Calculated properties

| Crystal | Symmetry | Case | Theory | Remark | Result |
|---|---|---|---|---|---|
| Cs4ZnP2 | R-3m | +0.8% isotropic strain within the (0001) plane | r2SCAN | - | computed minimum direct band gap 1.425 eV |
| rock-salt LaN | Fm-3m | - | MVS | - | computed band-gap energy 0.4 eV |
| BeCd2Zn5S8 | R3m | - | HSE06 | - | formation energy from the elements -0.9 eV atom⁻¹ |
| KTl2AlF6 | Fm-3m | - | BLYP | - | hole effective mass m_h* harmonically averaged over directions 1.293 m_e |
| Ir2TiAl4 | R-3m | - | TM | - | mean density of states in a window of roughly ±0.2 eV centred on E_F 0.334 states/eV per atom |
| BaScSe2F | P4/mmm | - | PBEsol | - | frequency of the lowest Γ-point optical mode (negative values denote imaginary frequencies) 57.48 cm^-1 |
| Ag2CdSiS4 | Pmn21 | -2.4% isotropic strain within the (010) plane | PBEsol | without LO-TO splitting | top zone-centre optical mode 520 cm^-1 |
| BiSbSTe2 | Cm | [010] axis strained by +2%, remaining dimensions unchanged | rVV10 | - | frequency of the lowest Γ-point optical mode (negative values denote imaginary frequencies) -41.13 cm^-1 |
| Sb2Se2Te | R-3m | -3% [11-20] uniaxial strain | vdW-DF3-opt1 | without LO-TO splitting | top zone-centre optical mode 191 cm^-1 |
| Cs3RbTe4 | Pm | - | r2SCAN | - | hole effective mass m_h* harmonically averaged over directions 0.699 m_e; maximum zone-centre vibrational frequency of the computational cell 172.7 cm^-1; mixing enthalpy with respect to Pbam CsTe and Pbam RbTe 4.217 meV per atom |
| Sr2RhZn | R3m | - | LDA | - | formation energy from the elements -0.3 eV atom⁻¹ |
| WTe3Se8 | R-3m | - | rev-vdW-DF2 | - | mean atomic volume 28 Å³ per atom |